First-principles data

Calculations on Ba2Nd2Fe4O11 [Cmmm] with r2SCAN+U yield a density ρ of 6.57 g/cc and a signed distance to the hull of all other phases (positive above) of 2 meV/atom.